compound  space group  system  functional  remark  result
monoclinic CoB2O4  C2/c  Sb_Co center, 12.5% Sb doping  r2SCAN  not the ground state  net spin magnetic moment per cell 20 Bohr magnetons; largest local magnetic moment (spin contribution) 2.658 Bohr magnetons
KScS2  R-3m  Cl substituting for S, 1 in 14  MACE-MPA-0 (machine-learned potential)  -  substitutional energy -0.58 eV
GaAlTeSe  P3m1  -  r2SCAN+D3(BJ)  -  cell length a 3.916 Å; c lattice constant 33.39 Å
monoclinic HfH2Se2 (010)  C2/m  thickness t = 11.4 Å  LDA  -  ionization potential 5.86 eV